| formula | symmetry | system | theory | computed bandgap energy [eV] |
|---|---|---|---|---|
| SrTl2O2 | R-3m | sheet, 1 layer | HSE06+D3 | 3.1 |
| Cd2HgTe3 | Cc | - | evGW0@r²SCAN | 0.9 |
| Sn4GeTe5 | R-3m | - | LDA | 0.0 |
| NbSe5 | Cmcm | sheet, 3 monolayers | BEEF-vdW | 0.0 |
| LaCoPdSb2 (110) | P4/nmm | 4.5 Å slab | HSE06 | 0.0 |
| Sr3Ca4 | - | (101) film, ~9 Å thick ({710} of the parent cubic lattice), outermost Ca replaced by La | r2SCAN | 0.0 |
| Au4Ag3In2 (001) | C2/m | 8.4 Å slab | rev-vdW-DF2 | 0.0 |
| LuLaO2 | R-3m | (11-20) surface, 10.1 Å film | HSE06 | 0.0 |